Q: What does r2SCAN+rVV10 give for Cr interstitial inside the layer of free-standing monolayer 2H-MoS₂ (remark: the same atoms are lower as another defect; not checked against measurements)?
A: The neutral defect formation energy referenced to bcc Cr is 3.96 eV.

Q: What does r2SCAN give for an In atom (bonded to 4 O; to 6 O without the defect; 2.98 Å from the defect) at an O vacancy holding two H (charge 0; as two H on metals; the missing O was bonded to 3 In and 1 Zn; nearest metals In at 2.1 Å, In at 2.1 Å, In at 2.1 Å, In at 3.3 Å and In at 3.8 Å) in amorphous InGaZnO_x (In/Ga/Zn molar ratio 4/1/1) (remark: such values missed their lab check, which had only other elements; a learned potential made the glass; includes a lasting rearrangement of the glass; the sign means little, as η is near 1)?
A: The ¹¹⁵In quadrupolar coupling constant C_Q is -297 MHz and the η (EFG) is 0.93.

Q: What does DD-RSH-CAM give for P on Al's site in zinc-blende AlAs (F-43m)?
A: The transition level ε(+1/+2) measured from the VBM is 0.90 eV, the transition level ε(+1/+2) measured down from the CBM is 1.33 eV, the transition level ε(0/+1) measured from the VBM is 1.31 eV, the transition level ε(0/+1) measured down from the CBM is 0.92 eV, the transition level ε(-1/0) measured from the VBM is 2.06 eV and the transition level ε(-1/0) measured down from the CBM is 0.18 eV.

Task: estimate the rev-vdW-DF2 result for CH₂NCH surface species on an WSi₂(112) slab (tetragonal, Si-terminated).
Answer: Bader charge on the adsorbate (net) -1.61 e, work function change upon adsorption at one adsorbate per 1.24 nm² -0.58 eV and highest harmonic vibrational frequency of the adsorbate 3017 1/cm

Q: What does RPBE//rev-vdW-DF2 give for loss of a C atom from CH₃C* to the Ru(101̄5) surface, leaving CH₃* + C* (remark: not checked against measurements)?
A: The energy of reaction with all species adsorbed separately is -0.13 eV.

Q: What does B2GP-PLYP-D3(BJ)//ωB97X-D3(BJ) give for the gas-phase dissociative electron attachment e⁻ + NbI5 → NbI4⁻ + I (remark: not checked against measurements)?
A: The thermochemical threshold E_th(0 K) is -0.98 eV.

Task: estimate the PBEsol result for (In, Gd)-codoped w-AlN with In on 12.5% and Gd on 12.5% of cation sites (stress-free, one quasi-random Al36In6Gd6N48 cell).
Answer: ε_11^S (static, ⊥ c) 10.03 and static dielectric constant parallel to c at constant strain, ε_∥^S 12.15

Q: What does ωB97M-V//ωB97X-D3(BJ) give for the gas-phase dissociation Sn(tBu)(NMe2)2 → Sn(tBu)(NMe2) + NMe2 (remark: not checked against measurements)?
A: The BDE(0 K) is 1.19 eV.